Relaxed structures from a DFT study of these cases:
- an O vacancy with added H near the interface of HfO2 on GaN(0001)
- an O vacancy near the interface of HfO2 on GaN(0001)

They can include metastable forms and reference structures, such as a clean host or a free molecule. Learned potentials proposed many of the starting structures, and made any amorphous part.

A periodic cell (Ga75H5Hf36N75O72, net moment 1 μB), relaxed in r2SCAN:
263
Lattice="11.4785 0 0 -0.4415 11.47 0 0.3635 -0.1144 23.3649" pbc="T T T"
N 6.722 0.418 0.077
N 8.951 2.602 0.072
N 5.781 3.374 0.075
N 2.568 3.975 0.102
N 10.982 4.724 0.138
N 4.895 6.378 0.107
N 1.836 7.025 0.128
N 10.251 7.873 0.092
N 0.998 10.252 0.103
N 0.573 1.587 0.171
N 7.001 8.634 0.198
N 4.168 9.344 0.205
N 8.013 5.635 0.263
N 9.331 10.926 0.32
N 3.673 0.976 0.361
Ga 4.375 4.566 0.715
Ga 0.558 8.428 0.697
Ga 8.817 9.077 0.72
Ga 8.486 0.845 0.779
Ga 10.735 2.911 0.809
Ga 7.549 3.787 0.778
Ga 1.264 5.262 0.794
Ga 9.839 6.106 0.821
Ga 5.843 10.076 0.838
Ga 2.802 10.593 0.76
Ga 5.398 1.624 0.871
Ga 2.249 2.2 0.888
Ga 6.632 6.858 0.937
Ga 3.558 7.603 0.881
Ga -0.335 11.385 0.981
N 8.475 0.762 2.747
N 4.451 4.57 2.716
N 0.52 8.39 2.7
N 8.888 9.134 2.72
N 5.388 1.539 2.803
N 2.276 2.255 2.824
N 10.684 3.001 2.781
N 7.583 3.813 2.751
N 1.364 5.315 2.756
N 9.783 6.099 2.775
N 6.671 6.853 2.843
N 3.585 7.617 2.81
N 5.833 9.974 2.794
N 2.737 10.664 2.753
N -0.369 11.412 2.878
Ga 6.721 0.271 3.43
Ga 3.617 0.976 3.404
Ga 8.91 2.533 3.408
Ga 5.806 3.333 3.397
Ga 2.704 4.056 3.401
Ga 11.092 4.799 3.409
Ga 8.027 5.585 3.429
Ga 4.895 6.33 3.426
Ga 1.804 7.102 3.395
Ga 10.231 7.893 3.378
Ga 7.137 8.662 3.409
Ga 4.064 9.415 3.402
Ga 0.989 10.137 3.421
Ga 9.313 10.911 3.41
Ga 0.511 1.746 3.459
N 6.717 0.238 5.375
N 3.616 0.986 5.355
N 0.509 1.758 5.399
N 8.912 2.524 5.372
N 5.82 3.307 5.355
N 2.718 4.061 5.361
N 11.102 4.813 5.373
N 8.022 5.586 5.383
N 4.92 6.349 5.374
N 1.823 7.107 5.36
N 10.225 7.882 5.35
N 7.14 8.644 5.366
N 4.059 9.402 5.361
N 0.965 10.155 5.376
N 9.331 10.925 5.366
Ga 8.476 0.741 6.027
Ga 5.384 1.509 5.975
Ga 2.289 2.264 5.981
Ga 10.67 3.038 6.035
Ga 7.591 3.797 6.01
Ga 4.487 4.567 5.996
Ga 1.387 5.326 6.009
Ga 9.791 6.101 6.011
Ga 6.689 6.866 6.009
Ga 3.592 7.624 5.998
Ga 0.504 8.377 6.013
Ga 8.901 9.146 6.019
Ga 5.821 9.919 6.003
Ga 2.734 10.673 5.996
Ga 11.104 11.432 5.993
N 11.545 -0.025 7.945
N 5.398 1.491 7.917
N 2.295 2.264 7.924
N 4.505 4.563 7.942
N 2.731 10.677 7.945
N 8.484 0.733 7.987
N 10.688 3.042 8.005
N 7.611 3.786 7.968
N 1.392 5.325 7.978
N 9.787 6.096 7.975
N 6.687 6.87 7.972
N 3.59 7.623 7.962
N 0.497 8.376 7.971
N 8.901 9.151 7.977
N 5.818 9.912 7.955
Ga 3.632 1.002 8.549
Ga 5.828 3.268 8.547
Ga 6.706 0.218 8.596
Ga 0.547 1.745 8.591
Ga 8.933 2.505 8.634
Ga 2.74 4.039 8.553
Ga 11.104 4.836 8.647
Ga 8.014 5.589 8.589
Ga 4.916 6.35 8.596
Ga 1.828 7.114 8.606
Ga 10.206 7.877 8.64
Ga 7.137 8.658 8.638
Ga 4.057 9.408 8.594
Ga 0.953 10.177 8.556
Ga 9.363 10.921 8.638
N 6.72 0.204 10.545
N 3.662 1.011 10.475
N 5.844 3.249 10.476
N 2.775 4.028 10.49
N 7.987 5.583 10.54
N 0.952 10.183 10.49
N 0.597 1.733 10.553
N 8.969 2.491 10.633
N 4.888 6.351 10.564
N 1.808 7.112 10.589
N 10.193 7.881 10.598
N 7.125 8.674 10.595
N 4.044 9.415 10.551
N 9.385 10.921 10.602
N 11.111 4.863 10.656
Ga 7.583 3.778 11.074
Ga 4.538 4.52 11.116
Ga 1.475 5.271 11.139
Ga 6.676 6.889 11.147
Ga 0.476 8.441 11.114
Ga 2.718 10.717 11.077
Ga 11.59 -0.037 11.224
Ga 8.467 0.665 11.184
Ga 5.412 1.489 11.183
Ga 2.381 2.264 11.168
Ga 10.792 3.031 11.228
Ga 3.572 7.654 11.186
Ga 9.712 6.123 11.288
Ga 5.783 9.939 11.271
Ga 8.889 9.152 11.352
H 10.394 2.56 12.946
O 7.493 3.676 12.95
O 4.787 4.218 12.946
O 2.066 5.285 12.945
H 8.867 9.233 12.902
O 2.487 11.032 12.856
O 5.391 1.266 12.992
O 6.403 6.896 12.988
O 0.614 8.64 12.989
O 0.289 0.114 13.095
O 8.29 0.551 13.111
O 2.583 2.39 13.06
O 9.258 6.241 13.06
O 3.38 7.883 13.07
O 5.628 9.917 13.138
Hf 0.619 1.962 13.942
Hf 1.532 7.064 13.887
Hf 8.677 2.397 13.972
Hf 6.396 5.102 14.081
Hf 3.885 0.853 14.156
Hf 5.12 8.026 14.179
Hf 3.304 4.321 14.321
Hf 1.198 10.225 14.319
O 4.679 6.041 14.613
Hf 6.82 11.035 14.633
O 11.437 6.007 14.679
O 9.116 4.066 14.998
Hf 9.429 6.182 14.993
O 6.811 8.967 14.981
O 1.822 0.845 15.092
O 1.423 3.439 15.155
O 3.024 10.487 15.186
O 10.414 1.821 15.341
O 2.404 5.916 15.425
O 7.692 1.682 15.539
O 3.945 2.536 15.486
O 1.444 8.292 15.475
O 5.526 0.392 15.558
O 7.443 6.256 15.56
O 6.016 4.077 15.766
O 11.304 10.165 15.785
O 8.524 10.727 15.862
O 4.273 8.395 16.096
O 9.686 7.943 16.219
Hf 0.684 4.964 16.323
Hf 10.697 0.183 16.657
Hf 5.956 2.225 16.719
Hf 7.844 8.862 16.658
Hf 9.387 3.152 16.902
O 9.969 5.275 16.869
Hf 4.156 10.395 16.856
Hf 2.974 7.136 16.99
Hf 2.494 2.221 17.059
O 6.216 10.178 17.113
Hf -0.011 8.598 17.166
O 4.654 5.868 17.301
O 2.418 4.351 17.356
Hf 6.683 5.458 17.416
O 0.828 1.19 17.539
O 0.715 6.611 17.514
O 7.544 3.462 17.558
O 11.388 3.593 17.59
O 3.535 0.529 17.718
O 6.909 7.504 17.887
O 2.062 8.924 17.851
O 9.79 1.442 18.03
O 4.41 2.837 18.12
O 10.627 10.206 18.184
O 6.113 0.934 18.361
O 8.191 9.591 18.66
Hf 3.822 4.75 18.792
O 8.407 5.798 18.829
O 4.42 9.846 18.847
Hf 10.382 5.639 18.863
O 3.065 6.736 19.056
O 10.403 7.666 19.117
Hf 6.373 10.578 19.149
Hf 11.513 2.259 19.19
O 5.863 4.846 19.243
O 2.104 2.713 19.313
Hf 4.313 1.145 19.637
O 10.065 3.728 19.624
Hf 7.913 7.597 19.707
Hf 2.847 8.933 19.71
Hf 9.642 10.485 19.947
O 11.396 0.57 20.314
O 8.357 0.175 20.425
O 6.433 8.925 20.427
O 2.349 10.73 20.357
O 5.706 0.057 20.745
O 5.535 2.508 20.701
O 1.354 5.125 20.718
O 1.341 7.899 20.834
O 3.893 4.712 20.947
O 9.031 8.757 21.002
O 10.059 5.906 21.071
O 3.996 7.925 21.118
Hf 6.148 4.414 21.157
O 6.889 6.465 21.168
O 11.167 9.871 21.238
O 2.951 1.499 21.329
O 11.66 2.859 21.285
O 7.926 3.421 21.261
Hf 10.832 7.841 21.301
Hf 2.124 3.354 21.431
Hf 2.628 6.445 21.419
Hf 7.087 1.339 21.495
Hf 1.439 -0.05 21.619
Hf 9.979 3.929 21.665
Hf 5.78 8.029 22.053
H 8.273 5.758 22.637
H 3.994 0.965 22.708
H 9.795 10.812 22.673

A periodic cell (Ga75H5Hf36N75O72, net moment 1 μB), relaxed in r2SCAN:
263
Lattice="11.4785 0 0 -0.4415 11.47 0 0.3635 -0.1144 23.3649" pbc="T T T"
N 6.719 0.418 0.077
N 8.948 2.601 0.074
N 5.778 3.376 0.075
N 2.564 3.976 0.103
N 10.978 4.723 0.138
N 4.89 6.38 0.113
N 1.833 7.024 0.135
N 10.249 7.872 0.092
N 0.995 10.253 0.102
N 0.571 1.59 0.172
N 6.998 8.635 0.2
N 4.163 9.345 0.207
N 8.009 5.636 0.266
N 9.328 10.926 0.32
N 3.669 0.978 0.363
Ga 4.371 4.567 0.716
Ga 0.554 8.43 0.699
Ga 8.815 9.078 0.72
Ga 8.483 0.845 0.782
Ga 10.731 2.911 0.812
Ga 7.546 3.787 0.778
Ga 1.26 5.26 0.798
Ga 9.835 6.106 0.822
Ga 5.838 10.077 0.839
Ga 2.797 10.595 0.762
Ga 5.394 1.626 0.87
Ga 2.246 2.201 0.892
Ga 6.629 6.858 0.94
Ga 3.554 7.605 0.886
Ga -0.337 11.387 0.98
N 8.47 0.762 2.75
N 4.444 4.572 2.719
N 0.514 8.393 2.704
N 8.883 9.136 2.722
N 5.382 1.54 2.804
N 2.269 2.257 2.828
N 10.678 3.002 2.784
N 7.577 3.814 2.752
N 1.358 5.315 2.761
N 9.778 6.1 2.777
N 6.666 6.854 2.845
N 3.578 7.619 2.814
N 5.827 9.976 2.796
N 2.729 10.667 2.757
N -0.374 11.415 2.878
Ga 6.715 0.272 3.431
Ga 3.61 0.979 3.408
Ga 8.904 2.534 3.412
Ga 5.799 3.334 3.398
Ga 2.697 4.057 3.407
Ga 11.085 4.799 3.414
Ga 8.021 5.586 3.431
Ga 4.888 6.332 3.428
Ga 1.797 7.103 3.399
Ga 10.225 7.893 3.381
Ga 7.131 8.664 3.41
Ga 4.057 9.418 3.404
Ga 0.982 10.14 3.426
Ga 9.31 10.913 3.414
Ga 0.505 1.748 3.464
N 6.709 0.24 5.377
N 3.605 0.99 5.362
N 0.5 1.76 5.404
N 8.904 2.526 5.376
N 5.811 3.309 5.356
N 2.707 4.061 5.369
N 11.093 4.813 5.378
N 8.015 5.589 5.384
N 4.912 6.351 5.376
N 1.814 7.108 5.364
N 10.217 7.883 5.353
N 7.134 8.646 5.367
N 4.05 9.403 5.363
N 0.955 10.16 5.383
N 9.327 10.929 5.373
Ga 11.539 -0.03 6.009
Ga 8.468 0.743 6.029
Ga 5.375 1.511 5.975
Ga 2.275 2.265 5.995
Ga 10.662 3.039 6.043
Ga 7.583 3.8 6.01
Ga 4.477 4.569 5.997
Ga 1.376 5.328 6.016
Ga 9.783 6.102 6.016
Ga 6.681 6.868 6.009
Ga 3.583 7.626 6
Ga 0.496 8.379 6.016
Ga 8.894 9.149 6.021
Ga 5.813 9.92 6.003
Ga 2.726 10.675 5.999
N 5.387 1.493 7.917
N 2.274 2.264 7.944
N 4.492 4.566 7.942
N 2.722 10.677 7.947
N 11.54 -0.01 7.967
N 8.475 0.735 7.99
N 10.676 3.043 8.014
N 7.599 3.79 7.968
N 1.377 5.326 7.984
N 9.778 6.098 7.979
N 6.677 6.873 7.971
N 3.579 7.623 7.963
N 0.488 8.381 7.974
N 8.893 9.154 7.979
N 5.809 9.913 7.954
Ga 3.622 1.002 8.547
Ga 5.815 3.271 8.544
Ga 6.696 0.218 8.594
Ga 0.525 1.761 8.639
Ga 8.92 2.51 8.636
Ga 2.727 4.043 8.556
Ga 8.003 5.593 8.588
Ga 4.906 6.352 8.597
Ga 1.817 7.115 8.609
Ga 10.198 7.88 8.642
Ga 7.129 8.661 8.638
Ga 4.049 9.407 8.594
Ga 0.945 10.18 8.562
Ga 9.356 10.924 8.644
Ga 11.088 4.832 8.664
N 6.71 0.201 10.54
N 3.654 1.007 10.471
N 5.823 3.253 10.472
N 2.76 4.031 10.493
N 7.975 5.588 10.539
N 0.943 10.188 10.496
N 0.569 1.764 10.624
N 8.933 2.493 10.639
N 4.879 6.353 10.565
N 1.797 7.11 10.593
N 10.187 7.883 10.6
N 7.117 8.677 10.594
N 4.037 9.413 10.551
N 9.379 10.921 10.607
N 11.09 4.847 10.656
Ga 7.557 3.788 11.068
Ga 4.522 4.525 11.119
Ga 1.452 5.267 11.141
Ga 6.667 6.894 11.147
Ga 0.468 8.442 11.118
Ga 2.712 10.714 11.076
Ga 11.58 -0.036 11.24
Ga 8.457 0.661 11.182
Ga 5.406 1.49 11.174
Ga 2.384 2.264 11.161
Ga 3.563 7.653 11.187
Ga 10.727 3.032 11.334
Ga 9.707 6.12 11.281
Ga 5.774 9.939 11.271
Ga 8.881 9.151 11.354
H 0.102 3.462 12.783
O 7.492 3.682 12.946
O 4.792 4.215 12.945
O 2.089 5.281 12.939
H 8.859 9.233 12.904
O 2.511 11.018 12.86
O 5.402 1.271 12.981
O 6.398 6.903 12.989
O 0.621 8.625 12.995
O 0.325 0.062 13.109
O 8.28 0.536 13.102
O 2.588 2.373 13.054
O 9.255 6.251 13.052
O 3.381 7.886 13.072
O 5.631 9.917 13.14
Hf 0.659 1.911 13.943
Hf 8.708 2.4 13.906
Hf 1.54 7.045 13.883
Hf 6.395 5.108 14.077
Hf 3.912 0.84 14.153
Hf 5.116 8.031 14.184
Hf 3.312 4.311 14.322
Hf 1.231 10.196 14.323
O 4.679 6.043 14.613
Hf 6.84 11.03 14.624
O 11.445 5.992 14.671
O 9.163 4.053 14.956
Hf 9.437 6.179 14.981
O 6.815 8.964 14.983
O 1.859 0.823 15.108
O 10.453 1.8 15.249
O 1.472 3.392 15.199
O 3.069 10.468 15.175
O 2.407 5.895 15.425
O 7.738 1.717 15.511
O 3.977 2.524 15.481
O 1.468 8.273 15.477
O 5.562 0.396 15.552
O 7.452 6.245 15.553
O 6.02 4.081 15.764
O 11.328 10.15 15.781
O 8.535 10.724 15.854
O 4.282 8.386 16.113
O 9.691 7.937 16.211
Hf 0.684 4.942 16.311
Hf 10.713 0.173 16.638
Hf 5.967 2.226 16.707
Hf 7.853 8.857 16.659
Hf 9.37 3.143 16.858
O 9.946 5.265 16.859
Hf 4.18 10.397 16.857
Hf 2.503 2.224 17.042
Hf 2.974 7.126 16.988
O 6.23 10.171 17.119
Hf -0.007 8.585 17.17
O 4.656 5.859 17.3
O 2.412 4.352 17.372
Hf 6.684 5.457 17.413
O 0.832 1.191 17.521
O 0.702 6.588 17.505
O 7.549 3.462 17.552
O 11.368 3.58 17.568
O 3.542 0.521 17.709
O 6.912 7.5 17.881
O 2.044 8.903 17.86
O 9.79 1.44 17.984
O 4.416 2.833 18.111
O 10.618 10.206 18.167
O 6.115 0.925 18.349
O 8.193 9.579 18.663
Hf 3.825 4.746 18.795
Hf 10.376 5.633 18.847
O 8.403 5.796 18.832
O 4.42 9.839 18.846
O 3.066 6.729 19.055
O 10.414 7.664 19.109
Hf 11.514 2.257 19.174
O 5.868 4.842 19.241
Hf 6.376 10.572 19.153
O 2.099 2.707 19.311
Hf 4.317 1.142 19.627
O 10.077 3.729 19.624
Hf 7.908 7.591 19.71
Hf 2.848 8.921 19.709
Hf 9.645 10.475 19.94
O 11.397 0.563 20.293
O 8.362 0.17 20.42
O 6.431 8.919 20.429
O 2.345 10.718 20.356
O 5.71 0.054 20.74
O 5.541 2.502 20.695
O 1.357 5.118 20.733
O 1.345 7.89 20.841
O 3.899 4.705 20.947
O 9.033 8.747 21
O 10.058 5.904 21.066
O 3.997 7.917 21.119
Hf 6.151 4.409 21.154
O 6.886 6.461 21.172
O 11.166 9.866 21.232
O 2.955 1.491 21.322
O 11.659 2.845 21.282
O 7.93 3.416 21.259
Hf 10.834 7.832 21.299
Hf 2.121 3.343 21.431
Hf 2.632 6.437 21.431
Hf 7.091 1.336 21.493
Hf 1.437 -0.054 21.61
Hf 9.985 3.927 21.662
Hf 5.777 8.026 22.058
H 8.271 5.757 22.639
H 3.988 0.967 22.71
H 9.79 10.814 22.673

A periodic cell (Ga75H5Hf36N75O72, charge -1), relaxed in r2SCAN:
263
Lattice="11.4785 0 0 -0.4415 11.47 0 0.3635 -0.1144 23.3649" pbc="T T T"
N 6.719 0.419 0.073
N 8.947 2.604 0.078
N 5.776 3.378 0.078
N 2.568 3.977 0.106
N 10.978 4.725 0.146
N 4.891 6.382 0.112
N 1.836 7.026 0.131
N 10.25 7.872 0.087
N 0.996 10.254 0.101
N 0.573 1.596 0.176
N 7 8.636 0.195
N 4.163 9.347 0.2
N 8.009 5.637 0.265
N 9.33 10.93 0.315
N 3.67 0.98 0.359
Ga 4.371 4.569 0.716
Ga 0.555 8.43 0.692
Ga 8.818 9.079 0.713
Ga 8.483 0.848 0.779
Ga 10.732 2.914 0.814
Ga 7.544 3.789 0.778
Ga 1.262 5.262 0.795
Ga 9.835 6.109 0.821
Ga 5.839 10.076 0.833
Ga 2.798 10.597 0.758
Ga 5.395 1.628 0.867
Ga 2.248 2.205 0.893
Ga 6.63 6.861 0.936
Ga 3.555 7.608 0.879
Ga -0.335 11.392 0.975
N 8.471 0.766 2.747
N 4.447 4.576 2.719
N 0.515 8.397 2.699
N 8.884 9.142 2.716
N 5.383 1.543 2.801
N 2.271 2.26 2.828
N 10.679 3.006 2.785
N 7.578 3.818 2.751
N 1.36 5.32 2.759
N 9.778 6.105 2.776
N 6.668 6.859 2.842
N 3.58 7.624 2.809
N 5.829 9.98 2.79
N 2.731 10.671 2.753
N -0.374 11.419 2.874
Ga 6.717 0.276 3.431
Ga 3.612 0.984 3.409
Ga 8.905 2.538 3.413
Ga 5.802 3.338 3.399
Ga 2.699 4.062 3.406
Ga 11.086 4.804 3.413
Ga 8.022 5.59 3.431
Ga 4.89 6.337 3.426
Ga 1.799 7.109 3.394
Ga 10.226 7.899 3.379
Ga 7.134 8.669 3.408
Ga 4.059 9.422 3.401
Ga 0.982 10.145 3.424
Ga 9.311 10.918 3.415
Ga 0.506 1.752 3.464
N 10.218 7.892 5.348
N 6.712 0.247 5.375
N 3.606 0.998 5.359
N 0.5 1.767 5.4
N 8.907 2.532 5.373
N 5.816 3.315 5.354
N 2.711 4.066 5.364
N 11.094 4.821 5.373
N 8.015 5.594 5.381
N 4.915 6.358 5.371
N 1.817 7.117 5.356
N 7.136 8.652 5.364
N 4.053 9.411 5.357
N 0.955 10.169 5.378
N 9.328 10.937 5.372
Ga 11.539 -0.02 6.016
Ga 8.471 0.754 6.038
Ga 5.377 1.518 5.977
Ga 2.272 2.272 5.997
Ga 10.663 3.046 6.05
Ga 7.589 3.804 6.017
Ga 4.481 4.575 5.996
Ga 1.379 5.336 6.011
Ga 9.784 6.11 6.015
Ga 6.684 6.874 6.012
Ga 3.586 7.633 5.997
Ga 0.497 8.387 6.014
Ga 8.895 9.158 6.024
Ga 5.816 9.926 6.003
Ga 2.727 10.681 5.997
N 5.387 1.502 7.913
N 2.269 2.273 7.941
N 4.498 4.574 7.936
N 5.812 9.92 7.95
N 2.724 10.684 7.94
N 11.539 0.003 7.969
N 8.478 0.749 7.994
N 10.677 3.056 8.009
N 7.609 3.794 7.97
N 1.386 5.338 7.969
N 9.778 6.111 7.97
N 6.681 6.88 7.971
N 3.585 7.633 7.956
N 0.49 8.39 7.967
N 8.893 9.165 7.979
Ga 3.617 1.011 8.543
Ga 5.824 3.279 8.545
Ga 2.73 4.052 8.548
Ga 6.698 0.227 8.595
Ga 8.009 5.597 8.595
Ga 4.91 6.36 8.598
Ga 1.822 7.125 8.604
Ga 10.199 7.889 8.643
Ga 7.13 8.668 8.645
Ga 4.052 9.416 8.594
Ga 0.945 10.191 8.56
Ga 0.515 1.78 8.669
Ga 8.936 2.521 8.678
Ga 11.094 4.845 8.662
Ga 9.355 10.936 8.652
N 6.701 0.206 10.535
N 3.647 1.016 10.462
N 5.829 3.264 10.466
N 2.765 4.042 10.48
N 7.983 5.592 10.54
N 4.04 9.421 10.545
N 0.946 10.196 10.488
N 0.551 1.788 10.639
N 11.109 4.903 10.623
N 4.884 6.36 10.563
N 1.811 7.13 10.58
N 10.185 7.905 10.595
N 7.116 8.683 10.6
N 9.373 10.934 10.614
N 8.947 2.503 10.659
Ga 2.363 2.273 11.143
Ga 7.571 3.784 11.086
Ga 4.525 4.529 11.11
Ga 1.455 5.287 11.115
Ga 0.472 8.452 11.113
Ga 2.713 10.723 11.072
Ga 11.581 -0.017 11.232
Ga 8.45 0.683 11.182
Ga 5.4 1.502 11.16
Ga 6.676 6.893 11.151
Ga 3.57 7.664 11.188
Ga 9.719 6.133 11.278
Ga 5.772 9.949 11.284
Ga 8.881 9.166 11.358
Ga 10.742 3.15 11.527
O 4.772 4.2 12.936
O 2.059 5.271 12.922
H 8.855 9.255 12.908
O 2.561 10.971 12.865
O 5.34 1.294 12.959
H 10.295 1.478 13.021
O 2.527 2.368 13.034
O 7.495 3.659 12.953
O 9.256 6.296 13.045
O 6.399 6.869 12.989
O 0.625 8.602 12.989
O 0.428 -0.043 13.095
O 8.144 0.545 13.089
O 3.385 7.868 13.075
O 5.617 9.9 13.147
Hf 8.851 2.38 13.836
Hf 0.583 1.868 13.881
Hf 1.53 7.028 13.879
Hf 3.889 0.838 14.142
Hf 6.386 5.062 14.073
Hf 5.128 8.004 14.184
Hf 3.275 4.29 14.299
Hf 1.238 10.179 14.319
O 4.667 6.018 14.608
Hf 6.843 11.045 14.635
O 11.429 5.993 14.675
O 9.119 4.052 14.972
Hf 9.415 6.154 14.968
O 6.821 8.957 14.978
O 1.823 0.819 15.103
O 1.42 3.382 15.146
O 3.058 10.475 15.198
O 10.476 1.829 15.328
O 2.393 5.871 15.419
O 5.558 0.401 15.542
O 7.773 1.733 15.501
O 3.954 2.525 15.453
O 7.429 6.238 15.548
O 1.472 8.247 15.482
O 6.011 4.072 15.78
O -0.146 10.128 15.789
O 8.554 10.72 15.857
O 4.28 8.376 16.113
O 9.685 7.918 16.212
Hf 0.666 4.912 16.29
Hf 7.861 8.852 16.645
Hf 10.737 0.168 16.65
Hf 6.012 2.217 16.682
Hf 9.35 3.117 16.84
Hf 4.186 10.392 16.849
O 9.926 5.25 16.856
Hf 2.506 2.198 16.999
Hf 2.966 7.109 16.974
O 6.239 10.176 17.108
Hf -0.012 8.56 17.16
O 2.405 4.305 17.334
O 4.64 5.844 17.3
Hf 6.675 5.449 17.405
O 0.844 1.19 17.549
O 0.691 6.559 17.501
O 7.539 3.446 17.57
O 11.347 3.585 17.587
O 3.533 0.501 17.714
O 6.914 7.496 17.878
O 2.038 8.878 17.86
O 9.798 1.416 18.006
O 4.41 2.807 18.095
O 10.636 10.186 18.176
O 6.116 0.915 18.344
O 8.199 9.575 18.658
Hf 3.805 4.709 18.779
Hf 10.365 5.604 18.828
O 8.389 5.777 18.831
O 4.428 9.819 18.837
O 3.045 6.697 19.052
O 10.396 7.637 19.109
Hf 6.382 10.562 19.142
Hf 11.511 2.26 19.18
O 5.849 4.828 19.236
O 2.093 2.76 19.337
Hf 4.323 1.136 19.61
O 10.066 3.72 19.641
Hf 7.92 7.582 19.698
Hf 2.851 8.904 19.697
Hf 9.651 10.473 19.934
O 11.408 0.557 20.296
O 8.363 0.166 20.42
O 6.442 8.915 20.424
O 2.35 10.697 20.351
O 5.711 0.046 20.73
O 5.537 2.495 20.692
O 1.32 5.124 20.783
O 1.347 7.888 20.836
O 3.881 4.693 20.938
O 9.037 8.746 20.995
Hf 6.143 4.404 21.141
O 10.033 5.901 21.074
O 4.004 7.905 21.108
O 6.882 6.455 21.165
O 11.169 9.855 21.228
O 2.948 1.476 21.312
O 11.646 2.835 21.294
O 7.921 3.409 21.261
Hf 10.834 7.817 21.285
Hf 2.108 3.335 21.429
Hf 2.63 6.426 21.422
Hf 7.089 1.328 21.484
Hf 1.446 -0.069 21.6
Hf 9.979 3.928 21.667
Hf 5.781 8.021 22.045
H 8.272 5.757 22.637
H 3.985 0.97 22.705
H 9.791 10.819 22.667
